- CaMg$_{4}$ (Immm, #71): r2SCAN meta-GGA elastic constant (C44) 25.1 GPa, elastic constant (C55) 18.6 GPa, elastic constant (C66) 17.3 GPa
- La$_{2}$PdPtGe$_{4}$ (Amm2, #38): r2SCAN meta-GGA elastic constant (C11) 165 GPa, elastic constant (C12) 58.7 GPa, elastic constant (C13) 80.6 GPa, elastic constant (C22) 145 GPa, elastic constant (C23) 80.2 GPa, elastic constant (C33) 169 GPa
- LaYAu$_{2}$ (Amm2, #38): r2SCAN meta-GGA elastic constant (C44) 5.6 GPa, elastic constant (C55) 34.5 GPa, elastic constant (C66) 41.3 GPa
- MnRhCuSn (F$\bar{4}$3m, #216): r2SCAN meta-GGA elastic constant (C11) 156 GPa, elastic constant (C12) 143 GPa, elastic constant (C44) 80.2 GPa
- C$_{7}$H$_{10}$Al$_{3}$FNO$_{12}$P$_{3}$ (P$\bar{1}$, #2): r2SCAN+rVV10 elastic constant (C24) 14.3 GPa, elastic constant (C25) -1.7 GPa, elastic constant (C26) 1.9 GPa, elastic constant (C34) 6.6 GPa, elastic constant (C35) -3.8 GPa, elastic constant (C36) -0.9 GPa
- Sr$_{2}$AuGa (Amm2, #38): r2SCAN meta-GGA elastic constant (C44) 19.8 GPa, elastic constant (C55) 16.0 GPa, elastic constant (C66) 13.4 GPa
- Mg2In (P-1): r2SCAN meta-GGA elastic constant (C45) 0.1 GPa, elastic constant (C46) 0.7 GPa, elastic constant (C56) 0.7 GPa
- Zr$_{2}$SnSiTe$_{2}$ (P$\bar{4}$m2, #115): r2SCAN meta-GGA elastic constant (C11) 168 GPa, elastic constant (C12) 61.7 GPa, elastic constant (C13) 64.2 GPa, elastic constant (C33) 113 GPa, elastic constant (C44) 65.0 GPa, elastic constant (C66) 89.2 GPa
- AgSbS$_{2}$ (Pnma, #62): r2SCAN meta-GGA elastic constant (C11) 52.2 GPa, elastic constant (C12) 19.3 GPa, elastic constant (C13) 25.7 GPa, elastic constant (C22) 75.5 GPa, elastic constant (C23) 31.1 GPa, elastic constant (C33) 64.4 GPa
- Y$_{4}$ScP$_{5}$ (I4/m, #87): r2SCAN meta-GGA elastic constant (C11) 197 GPa, elastic constant (C12) 45.8 GPa, elastic constant (C13) 32.4 GPa, elastic constant (C33) 208 GPa, elastic constant (C44) 51.4 GPa, elastic constant (C66) 64.6 GPa
- Pd$_{12}$Au$_{3}$Zn (P4/mmm, #123): r2SCAN meta-GGA elastic constant (C11) 207 GPa, elastic constant (C12) 158 GPa, elastic constant (C13) 159 GPa, elastic constant (C33) 209 GPa, elastic constant (C44) 69.4 GPa, elastic constant (C66) 69.5 GPa
- MgNb$_{2}$V$_{2}$O$_{8}$ (C2, #5): r2SCAN+U elastic constant (C46) -2.4 GPa